one-layer AlInSe2Te sheet isostructural with α-In2Se3, atomic layers Se-Al-Te-In-Se counted from the bottom, the polar form is the one with its fourfold metal below, uniform polarization reversal at fixed lattice, at the transition state | r2SCAN+rVV10 (remark: not checked against measurements) | minimum Al–Se distance for 6-fold coordinated Al: 2.50 Å | maximum Al-Se distance for Al with 6 neighbors: 2.61 Å | minimum Al–Te distance for 6-fold coordinated Al: 2.82 Å | maximum Al-Te distance for Al with 6 neighbors: 3.15 Å | minimum In–Se distance for 4-fold coordinated In: 2.61 Å | maximum In-Se distance for In with 4 neighbors: 2.65 Å